{"compound": "SbMe3 adsorbed on α-cristobalite SiO2(101) with 4.9 single silanols per nm²", "system": "coverage 0.61 per nm², intact", "method": "rev-vdW-DF2//r2SCAN+rVV10", "remark": "the same calculation in r2SCAN+rVV10 missed its lab check", "E_slab+ads − E_slab − E_ads,free [eV]": -0.43}